According to r2SCAN+rVV10, the Mo_Zn defect in zinc-blende ZnTe (remark: this charge state isn't settled) has a molybdenum Bader net charge at a total defect charge of +2 of 0.93 e, a molybdenum Bader net charge at a total defect charge of +1 of 0.86 e, a molybdenum Bader net charge at a total defect charge of 0 of 0.65 e, a molybdenum Bader net charge at a total defect charge of -1 of 0.53 e and a molybdenum Bader net charge at a total defect charge of -2 of 0.36 e.